Calculated properties

compound	space group	case	method	volume [Å³/atom]
BaHgAsF	No. 129	P = 3 GPa	LDA	20.8